Computed values

Crystal  Space group  Method  E_f [eV atom⁻¹]  observed
triclinic K2U3Te4O18  P-1, #2  r²SCAN  -2.25  -
hexagonal LiZnGe  P-6m2, #187  r²SCAN  -0.27  -
CdNi2TeO6  R3  r²SCAN+U  -1.30  -
orthorhombic NbPd5Pt6  Immm, #71  r²SCAN  -0.30  -
CuAl2Se4  P-42m  r²SCAN  -0.75  -
La4Pd12Si  Im-3m  r²SCAN  -0.88  -
Sc2ZrNi3  Cmmm  r²SCAN  -0.42  -
monoclinic Ca4Rh2Zn3  C2/m, #12  r²SCAN  -0.41  -
C26H34N2O4  P-1  r²SCAN+rVV10  -0.15  -
monoclinic Y3Rh7Si4  C2/m, #12  r²SCAN  -1.07  -
monoclinic Ba6AsSe3S2  C2/m, #12  r²SCAN+rVV10  -2.15  -
tetragonal Ba2Mg4InGa3  P-4m2, #115  r²SCAN  -0.33  -
cubic SrLaAgGe  F-43m, #216  r²SCAN  -0.55  -
TlNb(PO4)2  C2/m  r²SCAN  -2.40  -
tetragonal MgAg6In  P4/mmm, #123  r²SCAN  -0.09  -
monoclinic CsRbNaF3  P21/m, #11  r²SCAN  -2.86  -
rhombohedral Zr2Ta3Fe  R-3m, #166  r²SCAN  -0.04  -
orthorhombic Zn2Ga8Al3  Cmmm, #65  r²SCAN  0.09  -
tetragonal CaY2As2  P4/mbm, #127  r²SCAN  -1.34  -
tetragonal Sr2PtZn4Ge3  P-4m2, #115  r²SCAN  -0.49  -
SrIr3Si7  R-3c  r²SCAN  -0.60  -
rhombohedral NaIF6  R-3, #148  r²SCAN  -1.97  -
tetragonal EuLuPd2  P4/mmm, #123  r²SCAN  -0.82  -
Sc4Pt3  R-3m  r²SCAN  -1.20  -
rhombohedral Ba3Pd8Bi  R3m, #160  r²SCAN  -0.49  -
CaMoO3  C2/c  r²SCAN+U  -2.61  CaMoO3 (Pnma): formation enthalpy -1238 kJ/mol
tetragonal Ca7Pt4Sn13  P4/m, #83  r²SCAN  -0.69  -
hexagonal TiAu3Al2  P63/mmc, #194  r²SCAN  -0.40  -
Ta3PdCu  I4mm  r²SCAN  -0.16  -
rhombohedral Li7NpO6  R3, #146  r²SCAN+U  -2.38  -
orthorhombic RbKSbF5  Cmcm, #63  r²SCAN+rVV10  -2.87  -
tetragonal Sc2CuGa2  P4/mbm, #127  r²SCAN  -0.55  -